Simulation summary

Q: What does PET-OMAD-S (machine-learned potential) give for a nanosheet of zirconium ditelluride (ZrTe₂)?
A: The lowest optical phonon at the zone centre (negative if imaginary) is 99.28 cm⁻¹.

Task: estimate the PBE result for Cs₂PdC₂ in P3̄m1 (at 1 GPa).
Answer: lowest optical phonon at the zone centre (negative if imaginary) 27.34 cm⁻¹

Task: estimate the PET-OMAD-S+D3(BJ) (machine-learned potential) result for ScInTe3 in P3m1.
Answer: lowest optical phonon at the zone centre (negative if imaginary) 15.16 cm⁻¹

Q: What does PET-OMat-S+D3(BJ) (machine-learned potential) give for cinnabar-type mercury selenide in P3₂21 (on the lattice of HgS)?
A: The lowest optical phonon at the zone centre (negative if imaginary) is 36.13 cm⁻¹.

Task: estimate the PBEsol result for LaAu in Cmcm.
Answer: lowest optical phonon at the zone centre (negative if imaginary) 59.64 cm⁻¹

Q: What does PBEsol give for K2AuAs in Cmcm (-1% biaxial strain in the (001) plane)?
A: The lowest optical phonon at the zone centre (negative if imaginary) is 44.58 cm⁻¹.

Q: What does PBEsol give for α-LiFeO2-type lithium indium oxide (+1% uniaxial strain along [001])?
A: The lowest optical phonon at the zone centre (negative if imaginary) is 124.5 cm⁻¹.

Q: What does PBEsol give for a nanosheet of WSSe (-1% biaxial strain in its plane)?
A: The lowest optical phonon at the zone centre (negative if imaginary) is 203.3 cm⁻¹.